Computed values

TPSSh run on As₃Cd₂PPbSn (P1) (remark: doubtful: it includes the strain energy of another functional's geometry) finished: mixing energy relative to Cd₂Sn₂PAs₃ and Cd₂Pb₂PAs₃ in the C2 structure = 0.577 meV/atom